[LDA] Bi2GaInS2 (Cm), +3.38% shear strain between [001] and [010]: E_strained − E_unstrained = 1.739 meV per atom, shearing stress = 0.616 GPa